{"compound": "B4SbAs3", "space_group": "P-43m", "method": "PBE", "crystallographic density D_x [g/cc]": 5.377, "mean NN distance [Å]": 2.125, "cell parameter a [Å]": 4.938, "⟨d⟩ from the As site to its 4 NNs [Å]": 2.112}
{"compound": "Ni4VSi10", "space_group": "No. 166", "method": "PBEsol", "crystallographic density D_x [g/cc]": 4.711, "mean NN distance [Å]": 2.324, "cell parameter a [Å]": 3.766, "c-axis lattice parameter [Å]": 48.78, "⟨d⟩ from the V site to its 8 NNs [Å]": 2.470}
{"compound": "Zn2MgS2Se", "space_group": "No. 156", "method": "WC", "CBM effective mass [mₑ]": 0.16}
{"compound": "GeBi2Ga2Te7", "space_group": "No. 156", "method": "rev-vdW-DF2", "remark": "doubtful: the average over energy may be far from the value at the Fermi level itself, and can even change the other way", "density of states N(E) averaged over approximately E_F ± 0.4 eV [states/eV per atom]": 0.389}
{"compound": "NbCoSi2", "space_group": "No. 47", "system": "with the lattice vectors of CoVSi2", "method": "PBE", "mean NN distance [Å]": 2.506, "⟨d⟩ from the Nb site to its 12 NNs [Å]": 2.567}
{"compound": "In3CaNaP4", "space_group": "No. 215", "method": "PBE", "lowest optical-branch frequency at the BZ center (negative for an imaginary mode) [cm⁻¹]": 62.50}
{"compound": "Au3Bi3In2Sn", "space_group": "P3m1", "system": "+2% biaxial strain in the (0001) plane", "method": "PBE", "computed E_g [eV]": 0.00}
{"compound": "cubic CaZrO3", "space_group": "Pm-3m", "method": "r2SCAN", "computed E_g [eV]": 3.90}